DFT results

1. hcp Tm in P63/mmc: r2SCAN+rVV10 (remark: 4f moments left out) μ_spin(Tm) 0.33 μB; vs measured: ordered moment 7 μB (hexagonal, for Tm, neutron diffraction)